Simulation summary

1. hafnium nitride (Hf<sub>5</sub>N<sub>6</sub>) [#166]: r2SCAN theoretical density 11.37 g/cm3, cohesive energy 7.25 eV/atom, electronic DOS g(E<sub>F</sub>) 0.159 per eV per atom
2. ZnAl2Te4 [Pmn21]: PBEsol theoretical density 5.00 g/cm3 [measured: ZnAl2Te4 (defect chalcopyrite, I-4): density 4.95 g/cm³ (structure assignment uncertain)]
3. palladium platinum silicide (PdPtSi<sub>3</sub>) [#186]: r2SCAN theoretical density 8.06 g/cm3, energy relative to competing phases 90 meV/atom, cohesive energy 5.16 eV/atom, electronic DOS g(E<sub>F</sub>) 0.24 per eV per atom
4. cadmium iodide (CdI) [#164]: r²SCAN+D4 theoretical density 5.24 g/cm3, energy relative to competing phases 41 meV/atom
5. Sr-åkermanite (Sr2MgSi2O7) [P-421m]: r2SCAN theoretical density 3.68 g/cm3, energy relative to competing phases -18 meV/atom, cohesive energy 6.12 eV/atom
6. actinium palladium silicide (AcPd<sub>2</sub>Si<sub>2</sub>) [#139]: r2SCAN theoretical density 8.53 g/cm3, energy relative to competing phases -25 meV/atom, cohesive energy 5.09 eV/atom, electronic DOS g(E<sub>F</sub>) 0.47 per eV per atom
7. LiBaPtGe [P21/m]: PBE theoretical density 6.82 g/cm3, energy relative to competing phases 105 meV/atom, cohesive energy 3.80 eV/atom, electronic DOS g(E<sub>F</sub>) 0.48 per eV per atom
8. Ca-Y-Ni compound Ca<sub>3</sub>Y<sub>2</sub>Ni<sub>7</sub> [#164]: r2SCAN theoretical density 5.83 g/cm3, energy relative to competing phases 166 meV/atom, cohesive energy 4.01 eV/atom, electronic DOS g(E<sub>F</sub>) 0.49 per eV per atom
9. SrAl3 [Cmcm]: r2SCAN theoretical density 2.92 g/cm3, energy relative to competing phases 11 meV/atom, cohesive energy 3.41 eV/atom, electronic DOS g(E<sub>F</sub>) 0.34 per eV per atom
10. RbAlMo<sub>2</sub>O<sub>8</sub> (rubidium aluminum molybdate) [#147]: r2SCAN theoretical density 3.63 g/cm3, cohesive energy 5.64 eV/atom
11. Zr-Ga compound ZrGa<sub>2</sub> [#129]: r2SCAN theoretical density 7.19 g/cm3, cohesive energy 4.30 eV/atom, electronic DOS g(E<sub>F</sub>) 0.34 per eV per atom
12. sodium tungsten sulfide (Na<sub>2</sub>WS<sub>4</sub>) [#121]: r²SCAN+rVV10 theoretical density 3.37 g/cm3, energy relative to competing phases 37 meV/atom, cohesive energy 4.21 eV/atom